Computed values

[hybrid DFT (HSE06)] zinc-blende SiGe (space group F-43m), interstitial H, an ordered alloy, charge 0, spin 1/2, about C3v symmetry, nucleus: Ge with 4 Si at 2.40 to 2.42 Å, 4.0 Å from the atom with the most spin, mean of 3 alike (remark: this charge is never the stable one; probably depends on the cell's size; sensitive to the k-mesh; the isotropic part lacks core polarization): isotropic ⁷³Ge hyperfine coupling a = -3.11 MHz, axial ⁷³Ge hyperfine coupling b (A∥ = a + 2b) = -1.79 MHz
[hybrid DFT (HSE06)] diamond-cubic germanium, V(Ge), at the measured lattice, charge -1, spin 1/2, about Cs symmetry, nucleus: Ge with 4 Ge at 2.46 to 2.53 Å, 5.75 Å from the atom with the most spin (remark: probably depends on the cell's size; sensitive to the k-mesh; the isotropic part lacks core polarization): isotropic ⁷³Ge hyperfine coupling a = -17.0 MHz, axial ⁷³Ge hyperfine coupling b (A∥ = a + 2b) = -1.99 MHz